Calculated properties

Compound  Space group  Method  Calculated E_gap [eV]
NaIBr6  P-1  RS-DDH  2.67